Simulation summary

Calculations on Mg3Zn3GaAl3O12 (space group Cm) with r²SCAN+D3(BJ)-ATM (remark: doubtful: it includes the strain energy of another functional's geometry) yield an excess enthalpy over a mechanical mixture of Cm Zn6GaAl3O12 and Cm Mg6GaAl3O12 of -3.467 meV/atom.